* CuInBr4 [I-4]: DFT (PBEsol) E_form -0.77 eV per atom
* Cl6NaSbSr [P312]: DFT (r2SCAN) E_form -1.82 eV per atom
* As2Cu2Lu [P-3m1]: DFT (PBEsol) E_form -0.57 eV per atom
* LiCo2IO6 [R3]: hybrid DFT (HSE06) E_form -0.98 eV per atom
* Mg2S5Se2Sn5 [R3m]: DFT (r2SCAN) E_form -0.70 eV per atom
* CdFePt2 [P4/mmm]: DFT (PBEsol) E_form -0.25 eV per atom
* Mg4Zn3O7 [R-3m], R-3m order with 14% unlike pairs: DFT (r2SCAN) E_form -2.40 eV per atom
* AlAuTa2 [I4/mmm]: RPA@r2SCAN E_form -0.24 eV per atom
* Se4W3 [P63/m]: vdW-DF-cx E_form -0.04 eV per atom
* MgZrN2 [I41/amd]: DFT (r2SCAN) E_form -1.67 eV per atom
* NbS2SeSnTe [Cm]: r2SCAN+rVV10 E_form -0.64 eV per atom
* NbRu3TiV [P4mm]: MACE-MPA-0 (machine-learned potential) E_form -0.42 eV per atom
* Co8Mo3Ti [P3m1]: DFT (PBEsol) E_form -0.09 eV per atom
* Co2CuIr2PtSi6 [Pm]: MS-PBEl (remark: doubtful: it includes the strain energy of another functional's geometry) E_form -0.28 eV per atom
* Mg2AgBr5 [Cmcm]: hybrid DFT (HSE06) E_form -1.31 eV per atom
* Hg5Pb3S7Se [P3m1]: DFT-LDA E_form -0.41 eV per atom